At the DD-PBE0 on HSE06 geometries level, a Ge-site vacancy (V_Ge) in zinc-blende Si0.5Ge0.5 (space group F-43m) (an ordered alloy, charge -2, spin 1, about D2d symmetry) (remark: a lower, rearranged state exists; the state is in doubt) shows a net spin on all the Ge atoms of 0.68 electrons and a net spin on all the Si atoms of 1.32 electrons.
According to PBEsol on HSE06 geometries, a Ge-site vacancy (V_Ge) in rutile germanium oxide (-2 charge state, spin-1, near-C_i geometry) has a net spin on all the Ge atoms of -0.04 electrons and a net spin on all the O atoms of 2.04 electrons.
At the r2SCAN on HSE06 geometries level, an O self-interstitial next to a Ge-for-Si substitution (O_i–Ge_Si) in low quartz (silicon(IV) oxide) (spin-1 center in the +2 charge state, symmetry close to C1) shows a net spin on all the Ge atoms of 0.00 electrons, a net spin on all the O atoms of 1.98 electrons and a net spin on all the Si atoms of 0.02 electrons.
At the PBEsol on HSE06 geometries level, a single vacancy next to a substitutional Ge dopant (V_Si–Ge_Si) in diamond cubic elemental silicon (space group Fd-3m) (Q = +1, S = 1/2, point group ~Cs) (remark: sensitive to the k-mesh) shows a net spin on all the Ge atoms of 0.08 electrons and a net spin on all the Si atoms of 0.92 electrons.